DFT results

Cu1 Ga2 Ni1 (I-4m2) / GGA-PBEsol / minimum optical phonon frequency ω_min at the Γ point (imaginary modes negative): 129.7 cm-1
Hf4PtCo (P4/mmm) / GGA-PBEsol / S-wave velocity of the polycrystalline material: 1.988 km s⁻¹ / elastic-constant Debye temperature T_D: 253.3 K
Cl2 Cs2 Ge1 I2 (I4/mmm) / GGA-PBEsol / theoretical smallest valence-to-conduction band gap at the same k-point: 1.485 eV
Al2 B3 N5 (R3m) / r²SCAN / length of lattice vector a: 2.789 angstrom / cell length c: 34.22 angstrom / ρ: 3.380 g/cm³ / ⟨d_NN⟩: 1.621 angstrom / shortest N–neighbor distance in the first coordination shell: 1.521 angstrom / maximum first-shell N–neighbour separation r_max: 1.876 angstrom